Crystal  Case  Theory  Remark  Result
amorphous In-Ga-Zn-O (In:Ga:Zn = 1:1:2)  O atom (neighbours Ga at 1.82 Å (which has 4 O), Zn at 1.93 Å (5 O), In at 2.21 Å (6 O)), defect-free, quenched sample 6, 1 eV broadening, energy scale calibrated to ZnO's measured peak  r²SCAN with a full core hole  such values missed their lab check; a learned potential made the glass  X-ray absorption onset E_onset at the O K edge (0.25 Mb criterion) 531.84 eV; normalized first moment of the O K-edge XAS spectrum over 528–548 eV 538.30 eV; O K-edge XAS peak position (1st of 2 peaks) 533.7 eV; absorption peak position E_peak at the O K edge (peak 2 of 2) 536.6 eV
amorphous In-Ga-Zn-O (In:Ga:Zn = 1:2:1)  O atom (neighbours Ga at 1.84 Å (which has 4 O), Zn at 2.00 Å (4 O), In at 2.07 Å (6 O)), defect-free, quenched sample 6, 1 eV broadening, energy scale calibrated to ZnO's measured peak  r²SCAN with half a core hole  such values missed their lab check; a learned potential made the glass  X-ray absorption onset E_onset at the O K edge (0.25 Mb criterion) 531.87 eV; normalized first moment of the O K-edge XAS spectrum over 528–548 eV 538.85 eV; O K-edge XAS peak position (1st of 5 peaks) 534.3 eV; absorption peak position E_peak at the O K edge (peak 2 of 5) 535.8 eV; position of the 3rd of 5 oxygen K-edge X-ray absorption peaks 539.8 eV; O K-edge XANES peak energy (peak 4 of 5) 542.0 eV
amorphous In-Ga-Zn-O (In:Ga:Zn = 1:4:1)  O atom (neighbours Ga at 1.86 Å (which has 5 O), Ga at 1.87 Å (5 O), Ga at 1.94 Å (5 O); 2.64 Å from the defect) at an O vacancy (charge 0; the missing O was bonded to 1 In, 1 Ga and 1 Zn; nearest metals In at 2.3 Å, Zn at 2.3 Å, Ga at 2.6 Å, Ga at 2.6 Å and Zn at 3.2 Å), 1 eV broadening, energy scale calibrated to ZnO's measured peak  r²SCAN with half a core hole  such values missed their lab check; a learned potential made the glass; it may ionize in a larger cell; includes a lasting rearrangement of the glass  X-ray absorption onset E_onset at the O K edge (0.25 Mb criterion) 532.53 eV; normalized first moment of the O K-edge XAS spectrum over 528–548 eV 540.02 eV; O K-edge XAS peak position (1st of 3 peaks) 534.2 eV; absorption peak position E_peak at the O K edge (peak 2 of 3) 536.7 eV; position of the 3rd of 3 oxygen K-edge X-ray absorption peaks 542.4 eV
amorphous InGaZnO4 (cooled at 3 K/ps)  O atom (neighbours In at 2.03 Å (which has 5 O), In at 2.13 Å (5 O), In at 2.20 Å (6 O); 2.76 Å from the defect) at an O vacancy (charge +2; the missing O was bonded to 1 In and 1 Ga; nearest metals In at 2.3 Å, Zn at 2.9 Å, Ga at 3.1 Å, In at 3.2 Å and In at 3.3 Å), 1 eV broadening, energy scale calibrated to ZnO's measured peak  r²SCAN with half a core hole  such values missed their lab check; a learned potential made the glass; includes a lasting rearrangement of the glass  X-ray absorption onset E_onset at the O K edge (0.25 Mb criterion) 530.11 eV; normalized first moment of the O K-edge XAS spectrum over 528–548 eV 538.09 eV; O K-edge XAS peak position (1st of 4 peaks) 533.6 eV; absorption peak position E_peak at the O K edge (peak 2 of 4) 536.1 eV; position of the 3rd of 4 oxygen K-edge X-ray absorption peaks 539.2 eV; O K-edge XANES peak energy (peak 4 of 4) 545.5 eV
amorphous In-Ga-Zn-O (In:Ga:Zn = 2:1:3)  O atom (of a hydroxyl; neighbours In at 2.16 Å (which has 6 O), In at 2.20 Å (6 O), In at 2.36 Å (6 O); H at 0.975 Å; 0.98 Å from the defect) at interstitial H (charge +1; as a hydroxyl; nearest metals In at 2.5 Å, Zn at 2.6 Å, In at 2.6 Å, Zn at 2.7 Å and Zn at 2.8 Å), 1 eV broadening, energy scale calibrated to ZnO's measured peak  LAK with a full core hole on r²SCAN geometries  such values missed their lab check; a learned potential made the glass  X-ray absorption onset E_onset at the O K edge (0.25 Mb criterion) 533.58 eV; normalized first moment of the O K-edge XAS spectrum over 528–548 eV 539.26 eV; O K-edge XAS peak position (1st of 3 peaks) 535.7 eV; absorption peak position E_peak at the O K edge (peak 2 of 3) 537.7 eV; position of the 3rd of 3 oxygen K-edge X-ray absorption peaks 540.5 eV
amorphous Ga-Zn mixed oxide with a molar Ga-to-Zn ratio of 5:1  O atom (neighbours Ga at 1.82 Å (which has 4 O), Ga at 1.84 Å (4 O), Zn at 2.00 Å (4 O)), defect-free, quenched sample 7, 1 eV broadening, energy scale calibrated to ZnO's measured peak  LAK with a full core hole on r²SCAN geometries  such values missed their lab check; a learned potential made the glass  X-ray absorption onset E_onset at the O K edge (0.25 Mb criterion) 532.84 eV; normalized first moment of the O K-edge XAS spectrum over 528–548 eV 538.58 eV; O K-edge XAS peak position (1st of 2 peaks) 535.2 eV; absorption peak position E_peak at the O K edge (peak 2 of 2) 539.2 eV
amorphous In-Ga-Zn-O (In:Ga:Zn = 1:3:2)  O atom (neighbours Ga at 1.86 Å (which has 5 O), In at 2.03 Å (5 O), In at 2.20 Å (6 O)), defect-free, quenched sample 5, 1 eV broadening, energy scale calibrated to ZnO's measured peak  r²SCAN with a full core hole  such values missed their lab check; a learned potential made the glass  X-ray absorption onset E_onset at the O K edge (0.25 Mb criterion) 531.63 eV; normalized first moment of the O K-edge XAS spectrum over 528–548 eV 538.84 eV; O K-edge XAS peak position (1st of 3 peaks) 533.2 eV; absorption peak position E_peak at the O K edge (peak 2 of 3) 538.5 eV; position of the 3rd of 3 oxygen K-edge X-ray absorption peaks 541.3 eV
amorphous In-Zn mixed oxide with a molar In-to-Zn ratio of 1:1  O atom (neighbours Zn at 1.92 Å (which has 4 O), Zn at 2.00 Å (5 O), In at 2.09 Å (5 O), Zn at 2.16 Å (6 O)), defect-free, quenched sample 6, 1 eV broadening, energy scale calibrated to ZnO's measured peak  r²SCAN with half a core hole  such values missed their lab check; a learned potential made the glass  X-ray absorption onset E_onset at the O K edge (0.25 Mb criterion) 531.96 eV; normalized first moment of the O K-edge XAS spectrum over 528–548 eV 538.59 eV; O K-edge XAS peak position (1st of 2 peaks) 535.2 eV; absorption peak position E_peak at the O K edge (peak 2 of 2) 537.6 eV